Calculated properties

With r2SCAN, we obtain for a Ga atom (bonded to 4 O; 3.11 Å from the defect) (the higher in shift of 2 such) at interstitial H (charge -1; as H on metal; nearest metals In at 1.7 Å, Ga at 2.5 Å, Ga at 3.1 Å, Ga at 3.1 Å and In at 3.2 Å) in amorphous mixed oxide of indium, gallium and zinc in the atomic proportions 1:2:1 (remark: not checked against measurements; a learned potential made the glass; usually not the lowest form at this charge; without the cell's charged background, about 0.2 eV higher per unit of positive charge; with the core hole its sign may differ) a Ga 1s binding energy shift without final-state effects, relative to the Ga average in the defect-free film of 0.00 eV and an initial-state chemical shift of the Ga 1s XPS binding energy from the same atom's defect-free value of -0.13 eV.

Calculations on a Ga atom (bonded to 4 O; 3.93 Å from the defect) at an O vacancy holding one H (charge -1; as H on metal; the missing O was bonded to 1 In and 2 Ga; nearest metals Ga at 1.5 Å, In at 1.6 Å, Ga at 2.3 Å, Ga at 3.3 Å and In at 3.4 Å) in amorphous ternary oxide containing indium and gallium in a mole ratio of 1 to 2 with r2SCAN (remark: not checked against measurements; a learned potential made the glass; metals trap two of the electrons, and in HSE06 such forms are almost never as stable as charge +1; without the cell's charged background, about 0.2 eV higher per unit of positive charge; with the core hole its sign may differ) yield a Ga 1s binding energy shift without final-state effects, relative to the Ga average in the defect-free film of 0.42 eV and an initial-state chemical shift of the Ga 1s XPS binding energy from the same atom's defect-free value of 0.04 eV.